First-principles data

Q: What does HSE06 ΔSCF on r²SCAN geometries give for a Zn atom (with a share of the trapped electrons; neighbours O at 1.94, 1.99 and 2.11 Å; nearest metal Ga at 2.40 Å; 1.74 Å from the defect) at an O vacancy with one H 3.8 Å away (charge -1; as H on metal; the missing O was bonded to 2 Ga and 1 Zn; the metals nearest to the vacant site are Zn at 1.7 Å, Ga at 1.8 Å, Zn at 2.1 Å, Zn at 2.4 Å and Zn at 2.8 Å) in amorphous gallium-zinc oxide (1:2 Ga:Zn) (remark: not checked against measurements; a learned potential made the glass; metals trap two of the electrons, and in HSE06 such forms are almost never as stable as charge +1; without the cell's charged background, about 0.2 eV higher per unit of positive charge)?
A: The ΔBE(Zn 2p) relative to the Zn mean in the defect-free film is -0.30 eV.